crystal	symmetry	theory	shear modulus [GPa]	Young's modulus [GPa]
rhombohedral NiP₂S₆Sn	R3	r2SCAN+rVV10	14	37